Computed values

GeO₃Ti, Sb replacing Ge in a sheet, on 1 of 6 sublattice sites / LDA (remark: doubtful: it includes the strain energy of another functional's geometry) / substitution energy: 1.34 eV
M'-yttrium tantalate, W replacing Ta, on 1 of 4 sublattice sites / PBE (remark: doubtful: it includes the strain energy of another functional's geometry) / substitution energy: 3.65 eV
magnesite (MgCO3) (R-3c), N substituting for O, 1 in 18 / PBEsol / substitution energy: 4.54 eV
GeS₄Si (I4̄, no. 82), Bi replacing Si, on 1 of 5 sublattice sites / PET-OMat-S (machine-learned potential) / substitution energy: 2.64 eV
In₂PSb (P4̄m2, no. 115), As replacing Sb, on 1 of 8 sublattice sites / PET-OMAD-S+D3(BJ) (machine-learned potential) / substitution energy: -0.38 eV
Cd5SeTe4 (Cm), S substituting for Te (site 3 of 4), 1 in 12 / optB88-vdW (remark: doubtful: it includes the strain energy of another functional's geometry) / substitution energy: -0.43 eV
rutile-type iridium oxide, Si replacing Ir, on 1 of 8 sublattice sites / PET-OMAD-S (machine-learned potential) / substitution energy: -4.74 eV
AlB2-type hafnium diboride (P6/mmm, no. 191), Sc replacing Hf, on 1 of 8 sublattice sites / r²SCAN / substitution energy: 0.22 eV
CHfNNb (P6̄m2, no. 187), O replacing C, on 1 of 8 sublattice sites / PBEsol / substitution energy: -3.05 eV
CdAl2Te4 (I41/amd), Ag substituting for Cd, 1 in 4 / PBE / substitution energy: 0.91 eV
double perovskite barium yttrium ruthenate, Hf replacing Y, on 1 of 4 sublattice sites / PBEsol (remark: doubtful) / substitution energy: -0.75 eV
Ga₃InS₂Te₂ (P3m1, no. 156), As replacing Te (site 2 of 2), on 1 of 8 sublattice sites / MACE-MPA-0 (machine-learned potential) (remark: doubtful: it includes the strain energy of another functional's geometry) / substitution energy: 0.88 eV
CGe₅Si₆ (Pmm2, no. 25), B replacing Si (site 2 of 4), on 1 of 12 sublattice sites / WC (remark: doubtful: it includes the strain energy of another functional's geometry) / substitution energy: 1.58 eV
AlAsInSb (P3m1, no. 156), Ge replacing In, on 1 of 9 sublattice sites / r2SCAN+rVV10 (remark: doubtful: it includes the strain energy of another functional's geometry) / substitution energy: 1.36 eV
C₂SiSn (R3m, no. 160), In replacing Si, on 1 of 7 sublattice sites / PBE / substitution energy: 2.25 eV
germanium (P3̄m1, no. 164), substitutional In atom, on 1 of 36 sublattice sites / PBE (remark: doubtful: it includes the strain energy of another functional's geometry) / substitution energy: 0.71 eV
Ge7Si (P3m1), Al substituting for Si, 1 in 4 / r²SCAN (remark: doubtful) / substitution energy: 0.16 eV
gallium phosphide, Sn replacing P, on 1 of 16 sublattice sites / MACE-MPA-0 (machine-learned potential) / substitution energy: 1.52 eV
GaH₄Th₂ (I4/mcm, no. 140), Si replacing Ga, on 1 of 6 sublattice sites / r²SCAN / substitution energy: -0.10 eV
GaInO₆Sc₂ (R3, no. 146), Cd replacing Ga, on 1 of 4 sublattice sites / PBEsol / substitution energy: 3.87 eV
rock-salt magnesium selenide (Fm3̄m, no. 225), Sb replacing Se, on 1 of 16 sublattice sites / r²SCAN / substitution energy: 3.81 eV
Al₃InO₆ (R3, no. 146), Pb replacing In, on 1 of 4 sublattice sites / LDA (remark: doubtful: it includes the strain energy of another functional's geometry) / substitution energy: 3.04 eV
CGeSi14 (P-42m), As substituting for Si (site 4 of 5), 1 in 28 / SevenNet-l3i5 (machine-learned potential) / substitution energy: 0.34 eV
In3Al2PAs4 (Cm), Cd substituting for Al (site 2 of 2), 1 in 6 / LDA (remark: doubtful: it includes the strain energy of another functional's geometry) / substitution energy: 1.23 eV